DFT results

With r2SCAN+rVV10, we obtain for CuAu3(100) grown on ZnTe(100) a d_min (film–substrate) of 2.50 angstrom and an interface dipole of -0.607 eV.

Calculations on LaSn3(111) grown on Sr3V2O8(0001) with r2SCAN+rVV10 yield a d_min (film–substrate) of 2.38 angstrom and an interface dipole of 3.15 eV.

Calculations on Ni(111) grown on rhombohedral Al2O3(0001) with r2SCAN+rVV10 yield a d_min (film–substrate) of 2.58 angstrom and an interface dipole of 0.308 eV.

With r2SCAN+rVV10, we obtain for YbSi2(11-20) grown on Sr3SiO5(101) a d_min (film–substrate) of 1.73 angstrom and an interface dipole of 1.62 eV.

With r2SCAN+rVV10, we obtain for Tb(0001) grown on InGaSb2(112) [zincblende (110)] a d_min (film–substrate) of 2.85 angstrom and an interface dipole of -0.877 eV.

With r2SCAN+rVV10, we obtain for ZrSi2(010) grown on Nd2O2Te(103), fit 4 a d_min (film–substrate) of 2.11 angstrom and an interface dipole of 0.607 eV.

With r2SCAN+rVV10, we obtain for Fm-3m Th(100) on P21/m Bi2In4S9(100) a d_min (film–substrate) of 2.69 angstrom and an interface dipole of -1.81 eV.

With r2SCAN+rVV10, we obtain for Ni2Si(101) grown on CuInSe2(110) a d_min (film–substrate) of 2.37 angstrom and an interface dipole of 0.468 eV.

Calculations on Zn(0001) grown on SrSb2O6(11-20) with r2SCAN+rVV10 yield a d_min (film–substrate) of 1.92 angstrom and an interface dipole of -0.497 eV.

With r2SCAN+rVV10, we obtain for CaCO3(10-14) grown on trigonal SiO2(10-10) a d_min (film–substrate) of 1.66 angstrom.

With r2SCAN+rVV10, we obtain for W2C(010) grown on Ca2Ga2O5(010) a d_min (film–substrate) of 1.90 angstrom and an interface dipole of 0.228 eV.

With r2SCAN+rVV10, we obtain for NbSe2(0001) grown on CaMg2As2(0001) a d_min (film–substrate) of 2.65 angstrom and an interface dipole of 1.77 eV.

With r2SCAN+rVV10, we obtain for Al(111) grown on KLaO2(0001) a d_min (film–substrate) of 3.70 angstrom and an interface dipole of 2.28 eV.

Calculations on AlInAs2(001) [zincblende (100)] grown on Si(100) with r2SCAN+rVV10 yield a d_min (film–substrate) of 2.45 angstrom and an interface dipole of -0.672 eV.

Calculations on LaRh2(110) grown on SrTa2O6(100) with r2SCAN+rVV10 yield a d_min (film–substrate) of 2.19 angstrom and an interface dipole of 0.240 eV.

With r2SCAN+rVV10, we obtain for Nb2AlC(0001) grown on GaPO4(10-10), fit 2 a d_min (film–substrate) of 2.23 angstrom and an interface dipole of 0.768 eV.